{"formula": "rhombohedral Zr5C4", "sg": "R-3m", "case": "(10-11) surface plane, 5.7 Å film", "xc": "GGA-PBEsol", "work function φ [eV]": 3.43}
{"formula": "rhombohedral Cd3In2O6", "sg": "R3m", "xc": "r²SCAN", "heat of formation [eV per atom]": -1.44}
{"formula": "monoclinic Hf5TiN6", "sg": "P2/m", "case": "C_N center (site 4 of 4), 1 in 12", "xc": "GGA-PBEsol", "near-Fermi-level density of states (DOS, window half-width ≈ 0.4 eV) [states/eV per atom]": 0.320}
{"formula": "monoclinic Pb6SSe3Te2", "sg": "C2/m", "case": "neutral Pb_i center, 36-atom cell, from the pure elements", "xc": "vdW-DF3-opt2", "remark": "doubtful: it includes the strain energy of another functional's geometry", "ΔE_f [eV]": 2.28}